Simulation summary

crystal & space group & case & theory & remark & result \\
\hline
parahibbingite (H3Fe2O3Cl) & - & cobalt on the iron site (4-fold site), 1 out of 8 & HISS & - & calculated gap between the highest occupied and lowest unoccupied levels 4.328 eV; total magnetic moment per cell 31 Bohr magnetons; highest spin magnetic moment among all atomic sites 3.632 Bohr magnetons \\
In2Al2PAs3 & #115 & tin on the phosphorus site, 1 out of 4 & DFT (PBEsol) & - & calculated gap between the highest occupied and lowest unoccupied levels 0.000 eV \\
ordered PbS0.5Se0.5 & #129 & neutral vacant selenium site, supercell of 32 atoms & RS-DDH & - & calculated gap between the highest occupied and lowest unoccupied levels 0.000 eV \\
2H-YCuO2 & P63/mmc & Ge substituting for Cu, 1 in 8 & hybrid DFT (HSE06) & - & calculated gap between the highest occupied and lowest unoccupied levels 0.935 eV; total magnetic moment per cell 1 Bohr magnetons; highest spin magnetic moment among all atomic sites 0.109 Bohr magnetons \\
chalcopyrite CdGeAs2 & I-42d & In substituting for Cd, 1 in 10 & DFT (PBEsol) & - & calculated gap between the highest occupied and lowest unoccupied levels 0.000 eV \\
InGa3AsSb3 & #6 & phosphorus on the antimony site (site 2 of 3), 1 out of 12 & DFT (r2SCAN) & - & calculated gap between the highest occupied and lowest unoccupied levels 0.000 eV \\
FeGa3 & #136 & hafnium on the gallium site (2-fold site), 1 out of 24 & r²SCAN+rVV10 & doubtful & calculated gap between the highest occupied and lowest unoccupied levels 0.060 eV \\
Ge2PtS2Te2 & - & neutral vacant germanium site in a sheet, supercell of 35 atoms & DFT (PBEsol) & - & calculated gap between the highest occupied and lowest unoccupied levels 0.000 eV \\
TaSSe & - & neutral vacant sulfur site in a sheet, supercell of 36 atoms & DFT (r2SCAN) & - & calculated gap between the highest occupied and lowest unoccupied levels 0.000 eV \\
Al5NP4 & I-4 & neutral Al vacancy (next to 1 N), 30-atom cell & DFT (PBEsol) & - & calculated gap between the highest occupied and lowest unoccupied levels 0.185 eV \\
Sn3Ge5S3Te5 & #6 & antimony on the tellurium site (site 2 of 5), 10% Sb doping & SCAN & - & calculated gap between the highest occupied and lowest unoccupied levels 0.000 eV \\
Ge & #164 & substitutional rhodium dopant, 1 out of 36 & AM05 & - & calculated gap between the highest occupied and lowest unoccupied levels 0.000 eV \\